{"compound": "Sn2Pb2SO3", "system": "two-dimensional structure", "method": "PBE", "electron affinity χ [eV]": 2.55}
{"compound": "Sn3MgO4", "space_group": "Cm", "system": "two-dimensional structure, 1 ML", "method": "r2SCAN+D3(BJ)-ATM", "remark": "doubtful", "electron affinity χ [eV]": 2.96}
{"compound": "ordered ZrNCl0.75I0.125Br0.125", "system": "two-dimensional structure", "method": "PBEsol", "remark": "doubtful", "electron affinity χ [eV]": 4.75}
{"compound": "Cu3In2ScO6 (010)", "space_group": "C2/m", "system": "thickness t = 14.8 Å", "method": "r²SCAN", "electron affinity χ [eV]": 3.44}
{"compound": "2H-WTe2", "system": "two-dimensional structure, 3-layer", "method": "vdW-DF-cx", "electron affinity χ [eV]": 3.85}
{"compound": "Bi2SSe2", "space_group": "R-3m", "system": "two-dimensional structure, 3-layer", "method": "HSE06", "electron affinity χ [eV]": 5.03}
{"compound": "low quartz (SiO2)", "system": "(0001) face, thickness t = 12.7 Å", "method": "r²SCAN", "electron affinity χ [eV]": 4.19, "measured": "SiO2 (amorphous): electron affinity = 0.9 eV (298 K)"}
{"compound": "In3Al2As5", "space_group": "R3m", "system": "(11-20) surface, 6.3 Å film", "method": "r²SCAN", "electron affinity χ [eV]": 4.60}